DFT results

A Ga atom (with a share of the trapped electrons; neighbours O at 1.90, 1.94 and 1.97 Å; nearest metal In at 2.71 Å; 1.58 Å from the defect) at an O vacancy holding one H (charge -1; as H on metal; the missing O was bonded to 1 In and 2 Ga; nearest metals Ga at 1.6 Å, In at 1.6 Å, Ga at 2.2 Å, In at 3.1 Å and Ga at 3.6 Å) in amorphous phase of InGaZnO4 (3 K/ps quench) was studied in LAK on r2SCAN geometries (remark: such values missed their lab check; a learned potential made the glass; metals trap two of the electrons, and in HSE06 such forms are almost never as stable as charge +1), where its quadrupole coupling C_Q of ⁷¹Ga equals -24.1 MHz and its field-gradient asymmetry η equals 0.06.